Calculated properties

Task: estimate the r2SCAN with HSE06 band edges result for a Co interstitial defect (Co$_{i}$) in rhombohedral lead zirconium titanium oxide (Pb$_{2}$ZrTiO$_{6}$) in R3m, #160 (growth conditions chosen to minimise the dopant's formation energy, Co chemical potential 0 eV referenced to the element) (remark: a lower state may be missing; not checked against measurements).
Answer: formation energy with Fermi level at valence band top (charge +5) -5.39 eV, formation energy with Fermi level at valence band top (charge +4) -4.80 eV, formation energy with Fermi level at valence band top (charge +3) -4.26 eV, formation energy with Fermi level at valence band top (charge +2) -2.87 eV, formation energy with Fermi level at valence band top (charge +1) -0.49 eV and formation energy with Fermi level at valence band top (charge 0) 2.58 eV